| crystal | space group | functional | result |
|---|---|---|---|
| beta-As₂Te₃ | R-3m, rhombohedral | HSE06 with spin-orbit coupling | band gap by HSE06 with spin-orbit coupling 0.22 eV; inversion energy by HSE06 (negative if inverted) 0.25 eV |
| BiSb₃ | P2/m, monoclinic | HSE06 with spin-orbit coupling | band gap by HSE06 with spin-orbit coupling 0.00 eV; inversion energy by HSE06 (negative if inverted) -0.13 eV |
| Bi2Te3 | P-3m1 | HSE06 with spin-orbit coupling | band gap by HSE06 with spin-orbit coupling 0.18 eV; inversion energy by HSE06 (negative if inverted) -0.32 eV; topological band gap by HSE06 0.18 eV |
| Pt₃ZnO₄ | P-43n, cubic | HSE06 with spin-orbit coupling | band gap by HSE06 with spin-orbit coupling 0.11 eV; inversion energy by HSE06 (negative if inverted) 0.22 eV; topological band gap by HSE06 0.00 eV |
| Pb₂Tl₂Te₃ | R-3m, rhombohedral | HSE06 with spin-orbit coupling | band gap by HSE06 with spin-orbit coupling 0.14 eV; inversion energy by HSE06 (negative if inverted) 0.14 eV; topological band gap by HSE06 0.00 eV |
| SnBa₂ | C2/m, monoclinic | HSE06 with spin-orbit coupling | band gap by HSE06 with spin-orbit coupling 0.00 eV; inversion energy by HSE06 (negative if inverted) -0.61 eV; topological band gap by HSE06 0.00 eV |
| CdHg₃O₄ | P-43m, cubic | HSE06 with spin-orbit coupling | band gap by HSE06 with spin-orbit coupling 0.11 eV; inversion energy by HSE06 (negative if inverted) -0.67 eV |